{"compound": "iridium zinc gallium silicide Ir8Zn4GaSi3", "space_group": "Pm-3m", "method": "r²SCAN", "enthalpy of formation [eV atom⁻¹]": -0.46}
{"compound": "Na12Nb4O15(O2)", "space_group": "P1", "method": "r²SCAN", "enthalpy of formation [eV atom⁻¹]": -2.32}
{"compound": "indium aluminum phosphide InAl2P3", "space_group": "Cmc21", "method": "HSE", "theoretical direct band gap [eV]": 2.76}
{"compound": "sodium barium molybdenum oxide Na3BaMo4O12", "space_group": "Im-3", "method": "r²SCAN", "enthalpy of formation [eV atom⁻¹]": -2.30}
{"compound": "Hf9Si8N16", "space_group": "P63/mcm", "method": "r²SCAN", "enthalpy of formation [eV atom⁻¹]": -1.41}
{"compound": "Ba3HgMn2S6O24(11-22) surface", "space_group": "P312", "method": "r2SCAN+U", "surface energy σ [J/m^2]": 0.43}
{"compound": "La8Ti7SnRuSb7O48", "space_group": "P312", "method": "r²SCAN", "remark": "the magnetic order is undecided", "total magnetic moment per atom [μB/atom]": 0.04}
{"compound": "Fe2Co4SiAs", "space_group": "P4/mmm", "method": "r²SCAN", "bulk elastic modulus [GPa]": 192}
{"compound": "Fe3Mn3BP2", "space_group": "P-62m", "method": "r²SCAN", "total magnetic moment per atom [μB/atom]": 1.61}
{"compound": "Sc2Hf8Sn2N9", "space_group": "P4/mmm", "method": "r²SCAN", "crystal density [g/cc]": 10.85, "decomposition energy (negative if stable) [meV/atom]": 50, "cohesion energy [eV atom⁻¹]": 6.88, "density of states at the Fermi level [per eV per atom]": 0.24}
{"compound": "beryllium tungsten nitride Be3WN4", "space_group": "Pmn21", "system": "Cu interstitial defect (Cu(i))", "method": "a hydrogen-like model (on r2SCAN's band mass)", "remark": "a hydrogen-like estimate", "donor CTL below the CB minimum [eV]": 0.12}
{"compound": "beryllium nickel aluminum oxide BeNiAl4O8", "space_group": "R-3m", "system": "(01-15) facet", "method": "r2SCAN+U", "VBM depth below vacuum [eV]": 6.04}
{"compound": "nickel zinc phosphide NiZnP", "space_group": "P4/nmm", "method": "r²SCAN", "crystal density [g/cc]": 6.60, "decomposition energy (negative if stable) [meV/atom]": 41, "cohesion energy [eV atom⁻¹]": 3.51, "density of states at the Fermi level [per eV per atom]": 0.39}
{"compound": "Na2CaPt2 intermetallic", "space_group": "I4/mmm", "method": "r²SCAN", "theoretical band-gap energy [eV]": 0.00}
{"compound": "MgScO4B", "space_group": "Pmc21", "method": "r²SCAN", "V/N [Å^3/atom]": 10.2}
{"compound": "KNdCl4", "space_group": "I41/amd", "method": "r2SCAN+rVV10", "enthalpy of formation [eV atom⁻¹]": -2.56}
{"compound": "potassium chromium sulfide KCr4S8", "space_group": "R-3m", "method": "r²SCAN", "remark": "the magnetic order is undecided", "total magnetic moment per atom [μB/atom]": 0.00}
{"compound": "CoTiTaO6", "space_group": "Cmm2", "method": "r2SCAN+U", "bulk elastic modulus [GPa]": 247}
{"compound": "YTiAl intermetallic", "space_group": "I4/mmm", "method": "r²SCAN", "total magnetic moment per atom [μB/atom]": 0.47}
{"compound": "lithium cadmium aluminum telluride LiCd2AlTe4", "space_group": "I-4", "method": "HSE", "theoretical direct band gap [eV]": 2.30}
{"compound": "G-phase Pd16Zr6Si7", "method": "r²SCAN", "bulk elastic modulus [GPa]": 180}
{"compound": "Hf13Mo3N16", "space_group": "Pm-3m", "method": "r²SCAN", "shear modulus [GPa]": 133, "Young modulus [GPa]": 345}
{"compound": "CrVO4-type VInO4", "system": "F on the O site (F(O))", "method": "the study of a defect in HSE06 (on r2SCAN+rVV10's structures)", "HSE06 dopant donor ionization energy EC − ED [eV]": 1.90, "EA − E_VBM of the defect (HSE06) [eV]": 4.62, "HSE06 depth of the defect's deepest level from the nearer band edge [eV]": 1.90}
{"compound": "ordered Ta0.5Nb0.5C", "space_group": "P63/mmc", "system": "dilute Cu impurity", "method": "r²SCAN", "solution energy of Cu relative to its pure element [eV]": 3.13, "enthalpy of dissolution per Cu atom at saturation [eV]": 3.13, "volume change per Cu solute atom [Å3]": 8.7, "heat of solution at saturation minus that from the element [eV]": 0.00}
{"compound": "Ta5Si4", "space_group": "P21/c", "method": "r²SCAN", "theoretical band-gap energy [eV]": 0.00}
{"compound": "SnBa23N8F24", "space_group": "Cm", "method": "r2SCANh", "theoretical SOC-corrected band gap [eV]": 2.07, "crystal density [g/cc]": 5.05, "decomposition energy (negative if stable) [meV/atom]": 80}
{"compound": "Lu2MgAl4HfO12", "space_group": "Pm", "method": "HSE", "V/N [Å^3/atom]": 9.6}
{"compound": "copper telluride Cu9Te", "space_group": "P4/nmm", "method": "r²SCAN", "crystal density [g/cc]": 8.44, "decomposition energy (negative if stable) [meV/atom]": 34, "cohesion energy [eV atom⁻¹]": 3.72, "density of states at the Fermi level [per eV per atom]": 0.30}
{"compound": "tantalum palladium boride Ta2PdB", "space_group": "Cmcm", "method": "GGA-PBEsol", "V/N [Å^3/atom]": 13.6}
{"compound": "Cd3Zr8Mg2Na3N4", "space_group": "P-6m2", "method": "r²SCAN", "total magnetic moment per atom [μB/atom]": 0.00}
{"compound": "MgZnVO4", "space_group": "Imma", "method": "r²SCAN", "total magnetic moment per atom [μB/atom]": 0.00}
{"compound": "hafnium rhenium nitride HfRe2N6", "space_group": "Pbcn", "system": "(110) facet", "method": "HSE06, as a correction to r2SCAN+rVV10", "remark": "about 1.6 eV more on a face of like energy", "HSE06 ionization potential of the most stable surface [eV]": 6.90, "EA (HSE06) [eV]": 4.94}